Calculated properties

La2AlZn [Cmmm, no. 65]
functional: r²SCAN
calculated band gap: 0.0 eV